First-principles data

We ran r2SCAN+U on the magnesium iron chromium oxide MgFeCrO4 in No. 74 and found that its noncollinear stabilization energy relative to the most stable collinear configuration is 0.0 meV per magnetic atom, its energy gain of noncollinear order at fixed geometry is 0.0 meV per magnetic atom, its E(lowest coplanar or collinear) − E(noncoplanar) is 0.0 meV per magnetic atom, its energy gain of the lowest magnetic state found (collinear or noncollinear) over the trial's own order is 0.0 meV per magnetic atom, its net magnetic moment per magnetic atom with unconstrained spin directions is 1.00 Bohr magnetons and its net magnetization μ₀M with unconstrained spin directions is 0.31 T.